Calculations on V_Se[0] (site 5 of 5) in TiSn₄Se₁₀ [P3̄m1] (45-atom cell) with HISS yield a theoretical widest band gap in the vicinity of the Fermi level of 0.995 eV and a theoretical E_gap (HOMO-LUMO) of 0.995 eV. Calculations on Te_S (next to 2 Sn and 1 Zr) in ZrSn₃S₄Se₄ [C2/m] (1 in 8) with evGW@r2SCAN yield a theoretical widest band gap in the vicinity of the Fermi level of 0.569 eV and a theoretical E_gap (HOMO-LUMO) of 0.569 eV. With r2SCAN+SOC, we obtain for In substituting for Ga in Sr3Ga2P4 [C2/c] (1 in 8) a theoretical widest band gap in the vicinity of the Fermi level of 1.427 eV and a theoretical E_gap (HOMO-LUMO) of 1.427 eV. Calculations on Ti_Nb in Cs₅Nb₂S₄Cl₉ [Immm] (1 in 4) with WC (remark: doubtful) yield a theoretical widest band gap in the vicinity of the Fermi level of 1.081 eV. With B1WC, we obtain for V_S[0] (site 4 of 4) in Zn₂SSe [Pm] (32-atom cell) a theoretical widest band gap in the vicinity of the Fermi level of 2.381 eV and a theoretical E_gap (HOMO-LUMO) of 2.381 eV. Calculations on V_Hf[0] in HfTiSi₂O₈ [C222] (48-atom cell) with LDA yield a theoretical widest band gap in the vicinity of the Fermi level of 1.962 eV and a theoretical E_gap (HOMO-LUMO) of 0.310 eV. With DD-PBE0, we obtain for La_Gd in GdH₂O₂Cl [P2₁/m] (1 in 4) a theoretical widest band gap in the vicinity of the Fermi level of 7.093 eV, a theoretical E_gap (HOMO-LUMO) of 7.093 eV, a net magnetic moment of the simulation cell (spin only) of 21 Bohr magnetons and a largest local spin magnetic moment μ_spin of 6.852 Bohr magnetons. With HSE06, we obtain for Ge_Al (4-fold site) in CaAl₂SiO₆ [Cc] (1 in 8) a theoretical widest band gap in the vicinity of the Fermi level of 3.449 eV, a theoretical E_gap (HOMO-LUMO) of 1.903 eV, a net magnetic moment of the simulation cell (spin only) of 1 Bohr magnetons and a largest local spin magnetic moment μ_spin of 0.160 Bohr magnetons. With HSE06, we obtain for O_N (site 2 of 7) in YSc₅AlN₇ [Cm] (1 in 14) a theoretical widest band gap in the vicinity of the Fermi level of 1.206 eV and a theoretical E_gap (HOMO-LUMO) of 0.000 eV. With HISS, we obtain for Cl substituting for O (site 2 of 3) in α-BaZrP2O8 [C2/m] (1 in 32) a theoretical widest band gap in the vicinity of the Fermi level of 5.681 eV, a theoretical E_gap (HOMO-LUMO) of 0.849 eV, a net magnetic moment of the simulation cell (spin only) of 1 Bohr magnetons and a largest local spin magnetic moment μ_spin of 0.203 Bohr magnetons. Calculations on Oᵢ[0] in NaCd₂GaO₄ [I4̄2m] (40-atom cell) with HSE06 yield a theoretical widest band gap in the vicinity of the Fermi level of 2.222 eV and a theoretical E_gap (HOMO-LUMO) of 2.222 eV. Calculations on In₇P₂As₂Sb₃ [I4̄m2] with HISS+SOC yield a theoretical widest band gap in the vicinity of the Fermi level of 0.464 eV and a theoretical E_gap (HOMO-LUMO) of 0.464 eV.